DFT results

- monoclinic GaInO₄Zn in P2/m, W incorporated on the Ga sublattice (W_{Ga}), Ga and Zn ordered in rows, charge +3, atom: O with 1 W at 1.79 Å and 2 Zn at 2.11 Å, 1.8 Å from the defect: HSE06 ΔSCF on r²SCAN geometries (remark: such values missed their lab check) O 1s binding energy shift with respect to the corresponding site in the pristine bulk 2.60 eV, O 1s core-level binding energy shift relative to the average over O sites in the perfect crystal 2.66 eV